Simulation summary

| Crystal | Case | Method | Remark | Result |
|---|---|---|---|---|
| the reaction Ru(C6H6)(chd)* → Ru(C6H6)* + chd* on Ru(0001) | chd: 1,3-cyclohexadiene | r2SCAN+rVV10//rev-vdW-DF2 | the same calculation in rev-vdW-DF2 missed its lab check; the path may rise further; only an estimate, as no saddle converged | activation barrier from the adsorbed reactant 1.58 eV; energy of the transition state relative to the gas-phase reactant -0.57 eV |
| CHOH* → HCO* + H* on Mo(111) | - | rev-vdW-DF2 | this method missed its lab check | activation barrier from the adsorbed reactant 0.38 eV |
| elementary step CH$_3$CHCH$_3$* → CH$_3$CCH$_3$* + H* on the Al-terminated (110) surface of γ-TiAl | - | optB88-vdW//rev-vdW-DF2 | the same calculation in rev-vdW-DF2 missed its lab check | activation barrier from the adsorbed reactant 1.18 eV |
| the reaction CH3CHCH2* → CH2CHCH2* + H* on Rh(211) | - | r2SCAN+rVV10//rev-vdW-DF2 | the same calculation in rev-vdW-DF2 missed its lab check; the slab's lower magnetic state isn't used | activation barrier from the adsorbed reactant 0.15 eV; energy of the transition state relative to the gas-phase reactant -1.80 eV |
| reaction Al(C2H5)(Cp)* → Al(Cp)* + C2H5* on Al/Sc-terminated Al3Sc(111) | - | RPBE//rev-vdW-DF2 | - | activation barrier from the adsorbed reactant 0.60 eV |
| C$_2$H$_2$* dissociation to 2 CH* on Ir(111) pre-covered with 23.3 B atoms/nm² | cell cross-section 1.03 nm^2 | RPBE//rev-vdW-DF2 | the surface itself rearranges; the layer rearranges into a higher form than its reference, and a lower one may exist; the saddle has no imaginary mode on a rigid slab; the search may have missed a lower arrangement of the layer | activation barrier from the adsorbed reactant 1.42 eV |
| Cl atom transfer from adsorbed SiCl$_2$I$_2$ to the Si-terminated CoSi$_2$(111) surface, leaving SiClI$_2$* | - | rev-vdW-DF2 | this method missed its lab check | activation barrier from the adsorbed reactant 0.93 eV; energy of the transition state relative to the gas-phase reactant 0.36 eV |
| breakup of surface-bound SiBrI into surface-bound SiBr and I fragments on (021)-oriented, Si-terminated C49 TiSi$_2$ (crystal axes chosen so that a < c < b) | - | RPBE//rev-vdW-DF2 | the saddle has no imaginary mode on a rigid slab | activation barrier from the adsorbed reactant 0.01 eV |
| *AlH → *Al + *H on the mixed Al/Ni-terminated NiAl(110) surface | - | optB88-vdW//rev-vdW-DF2 | the same calculation in rev-vdW-DF2 missed its lab check | activation barrier from the adsorbed reactant 0.63 eV |
| OH* → H* + O* on Al-terminated Al$_3$Ta(110) | - | r2SCAN+rVV10//rev-vdW-DF2 | the same calculation in rev-vdW-DF2 missed its lab check | activation barrier from the adsorbed reactant 1.01 eV |
| HCHO(a) → HCO(a) + H(a) on NiSi(111)-Ni/Si | - | optB88-vdW//rev-vdW-DF2 | the same calculation in rev-vdW-DF2 missed its lab check | activation barrier from the adsorbed reactant 0.95 eV; energy of the transition state relative to the gas-phase reactant -1.31 eV |
| the reaction N(CH3)2* → CH3NCH2* + H* on Si-terminated IrSi(011) (axes b < a < c) | - | optB88-vdW//rev-vdW-DF2 | the same calculation in rev-vdW-DF2 missed its lab check | activation barrier from the adsorbed reactant 0.73 eV |